DFT results

We ran r2SCAN meta-GGA on monoclinic Th3Y2N6 in C2/m and found that its magnetization M is 0.0 μB per atom. When Ca4Ga2As2S3 in R-3m is calculated with r2SCAN meta-GGA, the magnetization M is 0.0 μB per atom.